Computed values

Crystal & Symmetry & Theory & Result \\
\hline
Ba2Cu2Al3 & C2/m & r2SCAN meta-GGA & resistivity × MFP, worst axis 23.6 ×10⁻¹⁶ Ω m² \\
Ni$_{3}$Rh$_{3}$Zn & R-3 & r2SCAN meta-GGA & resistivity × MFP, worst axis 14.9 ×10⁻¹⁶ Ω m²; current spin polarization 46 % \\